First-principles data

According to HSE06+D3(BJ), CdNaI3 (#12) (remark: without LO-TO splitting) has a highest optical phonon frequency at Γ of 176 cm⁻¹.
According to DFT (PBEsol), FeK2GeTe4 (#121) (ε_[001] = -1%, uniaxial) (remark: without LO-TO splitting) has a highest optical phonon frequency at Γ of 244 cm⁻¹.
According to SevenNet-0 (machine-learned potential), Ga5Rh4Ru (#123) (lattice fixed to that of RuRh4Al5) (remark: without LO-TO splitting) has a highest optical phonon frequency at Γ of 238 cm⁻¹.
At the SOGGA level, LuTi2InC (P4/mmm) (on the lattice of ScTi2InC) (remark: without LO-TO splitting) shows a highest optical phonon frequency at Γ of 708 cm⁻¹.
According to Stillinger-Weber (force field), Cd4HgSe5 (I-4) (remark: without LO-TO splitting) has a highest optical phonon frequency at Γ of 254 cm⁻¹.
At the r2SCAN meta-GGA level, CdPb4STe4 (#166) (ε_[1-100] = +2%, uniaxial) (remark: without LO-TO splitting) shows a highest optical phonon frequency at Γ of 188 cm⁻¹.
According to PET-OMat-S (machine-learned potential), ordered In0.5Al0.25Ga0.25S (#1) (remark: without LO-TO splitting) has a highest optical phonon frequency at Γ of 450 cm⁻¹.
According to DFT (PBEsol), Pb3HgS3Se (#160) (remark: without LO-TO splitting) has a highest optical phonon frequency at Γ of 224 cm⁻¹.
According to r2SCAN meta-GGA, CuAl2-type NiZr2 (remark: without LO-TO splitting) has a highest optical phonon frequency at Γ of 207 cm⁻¹.
According to DFT (PBEsol), Ga3NiRh2Zr3 (#189) (remark: without LO-TO splitting) has a highest optical phonon frequency at Γ of 242 cm⁻¹.
According to N12, NbGaO4 (#216) (ε_[110] = +1.5%, uniaxial) (remark: without LO-TO splitting) has a highest optical phonon frequency at Γ of 1018 cm⁻¹.
At the PET-OMAD-S (machine-learned potential) level, InCuY2 (#225) (remark: without LO-TO splitting) shows a highest optical phonon frequency at Γ of 152 cm⁻¹.
According to GFN1-xTB (tight binding), epsilon-TiO ((0001) biaxial strain, ε = +3%) (remark: without LO-TO splitting) has a highest optical phonon frequency at Γ of 427 cm⁻¹.
According to r2SCAN+D3(BJ), Hf3S4Te2 (#12) ((100) biaxial strain, ε = +1%) (remark: without LO-TO splitting) has a highest optical phonon frequency at Γ of 322 cm⁻¹.
At the MACE-MPA-0 (machine-learned potential) level, ZrYC2 (#123) (remark: without LO-TO splitting) shows a highest optical phonon frequency at Γ of 543 cm⁻¹.
According to DFT (PBEsol), AlRh7 (#225) (remark: without LO-TO splitting) has a highest optical phonon frequency at Γ of 286 cm⁻¹.